rev-vdW-DF2 run on breakdown of the cyclopentadienyl complex Al(N(CH3)2)2(Cp) into Al(N(CH3)2)(Cp) and N(CH3)2 (all adsorbed) on the aluminum/iridium-terminated (110) face of IrAl finished: length of the breaking Al-N bond in the transition state = 2.47 angstrom, magnitude of the imaginary frequency at the transition state in the rigid-slab approximation = 294 cm⁻¹, q_Bader(ads) at the TS = -0.27 e, zero-point energy contribution to the forward activation barrier = -0.06 eV
rev-vdW-DF2 run on reaction Al(N(CH3)2)2(Cp)* → Al(N(CH3)2)(Cp)* + N(CH3)2* on Al-terminated RuAl(100) finished: length of the breaking Al-N bond in the transition state = 3.14 angstrom, magnitude of the imaginary frequency at the transition state in the rigid-slab approximation = 121 cm⁻¹, q_Bader(ads) at the TS = -1.85 e, zero-point energy contribution to the forward activation barrier = -0.05 eV
rev-vdW-DF2 run on decomposition of adsorbed Al(N(CH3)2)3F to adsorbed Al(N(CH3)2)2F and adsorbed N(CH3)2 on Al3Ta(110) with Al termination (remark: the barrier may be too low, as DFT didn't follow the whole path) finished: length of the breaking Al-N bond in the transition state = 2.85 angstrom, magnitude of the imaginary frequency at the transition state in the rigid-slab approximation = 55 cm⁻¹, q_Bader(ads) at the TS = -1.61 e, zero-point energy contribution to the forward activation barrier = -0.07 eV
rev-vdW-DF2 run on reaction Al(iPr-amd)(CH3)2* → Al(CH3)2* + iPr-amd* on Cu(111), iPr-amd: N,N'-diisopropylacetamidinate finished: length of the breaking Al-N bond in the transition state = 3.08 angstrom, magnitude of the imaginary frequency at the transition state in the rigid-slab approximation = 72 cm⁻¹, q_Bader(ads) at the TS = 0.02 e, zero-point energy contribution to the forward activation barrier = 0.00 eV
rev-vdW-DF2 run on N(CH3)2 group transfer from adsorbed Al(N(CH3)2)I2 to the Al-terminated Al3Ti(110) surface leaving adsorbed AlI2 finished: length of the breaking Al-N bond in the transition state = 3.16 angstrom, magnitude of the imaginary frequency at the transition state in the rigid-slab approximation = 114 cm⁻¹, q_Bader(ads) at the TS = -1.43 e, zero-point energy contribution to the forward activation barrier = -0.05 eV
rev-vdW-DF2 run on reaction Al(dmap)I* → AlI* + dmap* on Al/Ni-terminated NiAl(110), dmap: 1-dimethylamino-2-propoxide finished: length of the breaking Al-N bond in the transition state = 3.33 angstrom, magnitude of the imaginary frequency at the transition state in the rigid-slab approximation = 46 cm⁻¹, q_Bader(ads) at the TS = -0.31 e, zero-point energy contribution to the forward activation barrier = -0.07 eV
rev-vdW-DF2 run on elementary step *Al(N(CH3)2)(Me-amd) → *Al(Me-amd) + *N(CH3)2 over Al/Rh-terminated RhAl(110), Me-amd: N,N'-dimethylacetamidinate finished: length of the breaking Al-N bond in the transition state = 2.66 angstrom, magnitude of the imaginary frequency at the transition state in the rigid-slab approximation = 151 cm⁻¹, q_Bader(ads) at the TS = 0.44 e, zero-point energy contribution to the forward activation barrier = -0.05 eV
rev-vdW-DF2 run on surface reaction AlH(Me-amd)(ads) → AlH(ads) + Me-amd(ads) on Al/Co-terminated CoAl(110), Me-amd: N,N'-dimethylacetamidinate finished: length of the breaking Al-N bond in the transition state = 2.47 angstrom, magnitude of the imaginary frequency at the transition state in the rigid-slab approximation = 136 cm⁻¹, q_Bader(ads) at the TS = 0.12 e, zero-point energy contribution to the forward activation barrier = 0.00 eV
rev-vdW-DF2 run on Mo(110) surface reaction AlH(N(CH3)3) → AlH + N(CH3)3 (all species adsorbed) finished: length of the breaking Al-N bond in the transition state = 3.17 angstrom, magnitude of the imaginary frequency at the transition state in the rigid-slab approximation = 67 cm⁻¹, q_Bader(ads) at the TS = 0.31 e, zero-point energy contribution to the forward activation barrier = -0.10 eV
rev-vdW-DF2 run on the reaction Al(N(CH3)2)2(Me-amd)* → Al(N(CH3)2)(Me-amd)* + N(CH3)2* on Al/Sc-terminated Al3Sc(111), Me-amd: N,N'-dimethylacetamidinate (remark: the barrier may be too low, as DFT didn't follow the whole path) finished: length of the breaking Al-N bond in the transition state = 2.70 angstrom, magnitude of the imaginary frequency at the transition state in the rigid-slab approximation = 71 cm⁻¹, q_Bader(ads) at the TS = -0.63 e, zero-point energy contribution to the forward activation barrier = -0.04 eV
rev-vdW-DF2 run on reaction Al(N(CH3)2)I2* → AlI2* + N(CH3)2* on Al-terminated θ-CuAl2(001) finished: length of the breaking Al-N bond in the transition state = 3.10 angstrom, magnitude of the imaginary frequency at the transition state in the rigid-slab approximation = 81 cm⁻¹, q_Bader(ads) at the TS = -1.18 e, zero-point energy contribution to the forward activation barrier = -0.06 eV
rev-vdW-DF2 run on the reaction Al(N(CH3)2)* → Al* + N(CH3)2* on Al-terminated γ-TiAl(110) finished: length of the breaking Al-N bond in the transition state = 3.49 angstrom, magnitude of the imaginary frequency at the transition state in the rigid-slab approximation = 52 cm⁻¹, q_Bader(ads) at the TS = -1.08 e, zero-point energy contribution to the forward activation barrier = -0.06 eV
rev-vdW-DF2 run on reaction Al(Me-amd)(CH3)* → Al(CH3)* + Me-amd* on Ru(0001), Me-amd: N,N'-dimethylacetamidinate finished: length of the breaking Al-N bond in the transition state = 2.76 angstrom, magnitude of the imaginary frequency at the transition state in the rigid-slab approximation = 111 cm⁻¹, q_Bader(ads) at the TS = 0.64 e, zero-point energy contribution to the forward activation barrier = 0.01 eV
rev-vdW-DF2 run on the reaction Al(Me-amd)* → Al* + Me-amd* on Ni(111), Me-amd: N,N'-dimethylacetamidinate (remark: DFT didn't follow the whole path) finished: length of the breaking Al-N bond in the transition state = 2.83 angstrom, magnitude of the imaginary frequency at the transition state in the rigid-slab approximation = 35 cm⁻¹, q_Bader(ads) at the TS = 0.52 e, zero-point energy contribution to the forward activation barrier = -0.01 eV
rev-vdW-DF2 run on reaction Al(Me-amd)(CH3)* → Al(CH3)* + Me-amd* on Rh(111), Me-amd: N,N'-dimethylacetamidinate finished: length of the breaking Al-N bond in the transition state = 2.65 angstrom, magnitude of the imaginary frequency at the transition state in the rigid-slab approximation = 132 cm⁻¹, q_Bader(ads) at the TS = 0.90 e, zero-point energy contribution to the forward activation barrier = 0.00 eV
rev-vdW-DF2 run on the reaction AlH(N(CH3)2)* → AlH* + N(CH3)2* on W(110) finished: length of the breaking Al-N bond in the transition state = 2.94 angstrom, magnitude of the imaginary frequency at the transition state in the rigid-slab approximation = 123 cm⁻¹, q_Bader(ads) at the TS = -0.14 e, zero-point energy contribution to the forward activation barrier = -0.06 eV